According to HSE06 on r2SCAN geometries, an In atom (neighbours O at 2.02, 2.11, 2.11, 2.18 and 2.34 Å; nearest metal Ga at 2.90 Å; 2.34 Å from the defect) at an O vacancy (charge +1; the missing O was bonded to 3 In and 1 Zn; nearest metals Zn at 1.8 Å, In at 2.0 Å, In at 2.3 Å, In at 2.5 Å and Ga at 3.6 Å) in amorphous InGaZnO4 (remark: a learned potential made the glass; this form is never the stable one in HSE06) has a N_s↑ − N_s↓ in the atom's PAW sphere of 0.011 electrons, a p-projected spin density integrated over the atomic PAW sphere of 0.011 electrons and a d-orbital spin population in the atom's PAW sphere of 0.005 electrons.